Calculated properties

Compound; Space group; System; Method; Remark; Result
amorphous phase of In-Ga-Zn-O with 3:1:2 cation stoichiometry; -; O atom (neighbours Zn at 1.96 Å (which has 4 O), Zn at 2.05 Å (4 O), In at 2.11 Å (5 O), In at 2.31 Å (6 O)), defect-free, melt-quenched sample 1, broadened by 1 eV, energy scale aligned to the experimental peak of ZnO; r2SCAN with half a core hole; "not checked against measurements; a learned potential made the glass"; "peak absorption cross section at the oxygen K edge (1st peak out of 3) 1.01 Mb; O K-edge XAS intensity at the top of peak 2 of 3 (as a cross section) 0.83 Mb; σ_abs at the 3rd of 3 O K-edge peaks 0.47 Mb"
amorphous InGaZnO4; -; "O atom (bonded to 4 Zn; 2.17 Å from the defect) at interstitial H (charge -1; as a hydroxyl; nearest metals Zn at 2.3 Å, In at 2.4 Å, Zn at 2.4 Å, Zn at 2.5 Å and Zn at 2.8 Å)"; r²SCAN; "not checked against measurements; a learned potential made the glass; it may ionize in a larger cell; metals trap two of the electrons, and in HSE06 such forms are almost never as stable as charge +1; includes a lasting rearrangement of the glass; without the cell's charged background, about 0.2 eV higher per unit of positive charge; with the core hole its sign may differ"; "initial-state ΔBE(O 1s) vs. the O mean in the defect-free film 0.37 eV; initial-state O 1s core-level binding energy shift relative to the same atom in the defect-free structure 0.23 eV"
gas-phase dissociative ionization e⁻ + Zr(OMe)4 → Zr(OMe)3⁺ + OCH3 + 2 e⁻; -; -; r2SCAN-D4//ωB97X-D3(BJ); not checked against measurements; thermodynamic threshold energy at 0 K 10.47 eV
AlCl3 adsorbed on bare Re(0001); -; coverage 0.95 per nm², intact; rev-vdW-DF2; "the same calculation in r2SCAN+rVV10 missed its lab check; counts from the monomer, though the vapour can be largely dimers"; adsorbate binding energy Eb (more negative = stronger binding) -2.29 eV
GaMe3 adsorbed on fluorinated rutile SnO2(110), with 4.7 terminal F and 4.7 bridging F per nm²; -; coverage 0.78 per nm², reacted: split into GaCH3 (on F and O) and C2H6 (unbound), 2 Ga-C bonds opened and 1 C-C bond formed; r2SCAN+rVV10; "not checked against measurements; electrons probably enter the slab's conduction band, so it's sensitive to the cell and method; depends on the slab's thickness; other products may be lower"; energy of reactive adsorption from the gas phase, negative for exothermic adsorption -2.57 eV
the gas-phase dissociation AlH2(hmds) → AlH2 + hmds; -; hmds: bis(trimethylsilyl)amido; PBE0-D3(BJ)//ωB97X-D3(BJ); not checked against measurements; bond cleavage energy at 0 K 4.58 eV
hydroxylated α-Al2O3(1-102), with 4.1 terminal OH and 4.1 bridging OH per nm²; -; band of the bend of OH bonded to Al (5 modes per cell), 1.2 nm² cell; rev-vdW-DF2; such values missed their lab check in r2SCAN+rVV10; harmonic vibrational frequency (intensity-weighted average) 744 cm^-1
subsurface N interstitial in Ta(110); -; most stable subsurface site within 2.15 Å of the surface, 1.6 N per nm²; BEEF-vdW on rescaled rev-vdW-DF2 geometries; the same calculation in rev-vdW-DF2 missed its lab check on pure metals; "E_abs(N) vs. NH3(g) − 3/2 H2(g) (exothermic if < 0) -1.21 eV; energy relative to adsorbed N 0.73 eV"
aqueous cleavage of the Si-N bond of Si(NHSiH3)3-NH2 (a cluster model of silicon nitride) by water (helped by NH4⁺); -; with 3 extra explicit water molecules and 1 M etchant, via an associative route; ωB97M-V/C-PCM//B3LYP-D4; this method missed its lab check; "reactant-complex free energy at 25 °C, referenced to the free reactants 23.9 kJ mol⁻¹; free energy of the adduct intermediate relative to the isolated reactants at 25 °C 16.5 kJ mol⁻¹; Gibbs free energy of TS2 (Si–N bond cleavage) relative to the separated reactants at 25 °C 13.9 kJ mol⁻¹; Gibbs free energy of the product complex relative to the separated reactants at 25 °C -26.1 kJ mol⁻¹"
beta-Si3N4 (0001) with 6.0 OH and 6.0 NH groups per nm²; -; reaction O-H* + hexyne → O-(hexyne·H)* (hexyne = 3-hexyne), in-plane cell area 1.50 nm², pressure of the gas 10 Pa; transition-state theory on rev-vdW-DF2//r2SCAN+rVV10; "this method missed its lab check on sticking probabilities; the slab has a lower form"; "activation energy for reaction out of the adsorbed state from the Arrhenius equation at 250 °C 1.57 eV; lg(k/s⁻¹) for the reaction starting from the adsorbed state, 250 °C -2.6; log10 of the rate constant of the reverse reaction in s⁻¹ at 250 °C -8.9; log10 of the reactive sticking coefficient at 250 °C -15.0"
NH3 binding to [Au(NH3)2(H2O)2]³⁺ in water (giving [Au(NH3)3(H2O)]³⁺ + H2O); -; -; LC-ωPBE-D3(BJ)/SMD//B3LYP-D4 with no outer waters; "the same calculation in ωB97M-V/SMD missed its lab check; the method's mean absolute error on like measurements is 8.8 log units"; log₁₀ K_bind (25 °C) 18.1
Si(100)-(2×1), with one OH and one H on each dimer, and every OH on the same side of the row; -; reaction aniline → NHPh* + H* (by N-H scission, opening one of the surface's Si-Si bonds), 1.18 nm² cell, gas at 10 Pa; transition-state theory on ωB97M-V//r2SCAN+rVV10; "r2SCAN+rVV10 missed its lab check on sticking probabilities; the product can fall back, so it assumes a further step that takes 1 s; the saddle covers only part of the step"; "log10 of the net rate per site in s⁻¹ at 150 °C, ignoring competing reactions -6.3; log10 of the net rate per site in s⁻¹ at 250 °C, ignoring competing reactions -5.3; log10 of the net rate per site in s⁻¹ at 350 °C, ignoring competing reactions -5.6; log10 of the net rate per site in s⁻¹ at 450 °C, ignoring competing reactions -6.6"
α-quartz SiO2; -; (Zr_Si–O_i) defect complex, charge 0, atom: O with 1 O at 1.52 Å, 1 Si at 1.68 Å and 1 Zr at 2.17 Å, bonded to the defect's own O; HSE06 ΔSCF on r2SCAN geometries; such values missed their lab check; O 1s core-level shift relative to the perfect crystal 1.54 eV
FeB-type TiSi(010)/7.7 F atoms per nm²/FeB-type TiSi(010) junction; -; layers listed bottom to top, close-packed directions aligned; RPBE; "the same calculation in r2SCAN missed its lab check; an idealized interface"; minimum work of separation 0.73 J m-2
reaction CClBr2⁺(g) → CBr2(g) + Cl⁺(g); -; -; ωB97M-V//ωB97X-D3(BJ); not checked against measurements; D(0 K) 8.11 eV
polar o-phase (Pca21) Hf0.5Zr0.5O2 (111) film with 3 layers of metal ions and vacuum on both sides; -; polar axis along c, alternating Hf and Zr planes, clean surfaces; r2SCAN+rVV10; "not checked against measurements; includes the effect of the field from its faces' net charge"; "slab energy in excess of the bulk crystal divided by the total area of both surfaces 1.593 J m-2; ΔE vs. bulk monoclinic (P21/c) 790.8 meV per cation"
gaseous InCl2(OPh); -; name: dichloro(phenoxo)indium; ωB97M-V//ωB97X-D3(BJ); not checked against measurements; "vertical ionization potential 8.44 eV; adiabatic ionisation potential (AIP) 7.89 eV; vertical EA 1.03 eV; adiabatic electron affinity (AEA) 2.50 eV; VDE (anion) 3.56 eV"
isolated neutral Be–Cd atom pair; -; lowest-energy state found, zero impact parameter, as a function of c.m. collision energy; scalar-relativistic LDA; not checked against measurements; "classical turning point at 1 eV 1.915 Å; classical turning point at 3 eV 1.679 Å; classical turning point at 10 eV 1.348 Å; classical turning point at 30 eV 1.056 Å; classical turning point at 100 eV 0.787 Å; classical turning point at 300 eV 0.566 Å"
RuSi (ruthenium silicide); Pm-3m; oxygen atoms inserted at random interstitial positions, defect-to-lattice-site ratio 6.1:100; GGA-PBEsol; -; "typical spacing from one oxygen atom to the closest other oxygen atom 2.89 Å; typical distance d(O–Ru) to the closest Ru atom 2.06 Å; typical distance d(O–Si) to the closest Si atom 1.75 Å; typical spacing from one ruthenium atom to the closest other ruthenium atom 2.86 Å; typical distance d(Ru–Si) to the closest Si atom 2.42 Å; typical spacing from one silicon atom to the closest other silicon atom 2.85 Å"
O vacancy near the interface, SiO2 on Si3N4; -; d = 1.5 Å from interface 1 into a-SiO2, local coordination 2 × Si; HISS; "one site in one model; a metastable level in HSE06; the carrier is trapped on other atoms nearby; not converged with the cell's size; the same calculation in HSE06 missed its lab check"; (+2/+1) charge transition level above the a-Si3N4 VBM 1.58 eV
nitrogen at the Σ13 (320) symmetric tilt boundary about the [001] axis in fcc copper; -; solute coverage of 1.45 nm⁻²; GGA-PBEsol; the same calculation in r2SCAN missed its lab check; energy change on moving the solute from its most stable bulk Cu site to the most stable segregation site (negative if bound) -0.79 eV
a-In-Zn-O (cation ratio In:Zn = 2:1); -; "O atom (bonded to 4 In; 3.59 Å from the defect) at an O vacancy (charge +2; the missing O was bonded to 3 In; nearest metals In at 2.1 Å, In at 2.6 Å, In at 3.4 Å, In at 3.5 Å and In at 3.5 Å)"; LAK on r2SCAN geometries; "such values missed their lab check; a learned potential made the glass; the sign means little, as η is near 1"; ¹⁷O QCC (C_Q) 2.09 MHz
bare Mo(110); -; "Br atom (bonded to Hf, and to 3 Mo of the surface; one of 2 alike) of intact adsorbed HfBr4, coverage 0.89 per nm²"; r2SCAN ΔSCF on r2SCAN+rVV10 geometries; "not checked against measurements; partly dissociated, with a bond stretched by over 18%"; "ΔBE(Br 3d5/2) vs. Br bonded to Hf in HfBr4(g) (adsorbate-free surface work function Φ added) -1.59 eV; initial-state contribution to the Br 3d5/2 core-level shift relative to Br bonded to Hf in gas-phase HfBr4, with the work function of the adsorbate-free surface added 1.11 eV; screening term in ΔEB(Br 3d5/2) relative to Hf-bound Br in HfBr4(g), with the adsorbate-free work function φ added to the Fermi-referenced EB -2.70 eV"
formation of CoH(OH)(CO)2(NO) from Co(CO)2(NO) and H2O by gas-phase oxidative addition; -; -; r2SCAN-D4//ωB97X-D3(BJ); "the same calculation in ωB97M-V missed its lab check on transition metals' reaction enthalpies; spin-contaminated"; 298 K reaction enthalpy 81.4 kJ mol⁻¹